Calculated properties

Formula & Space group & Case & Method & Calculated band gap [eV] \\
\hline
ordered Rb0.5Na0.5HO & Pm, monoclinic & - & GW (G0W0 from PBE) & 5.2 \\
ordered Si0.5Sn0.5 & C2/c, monoclinic & biaxially strained by -0.5% in the (001) plane & PW91 & 0.3 \\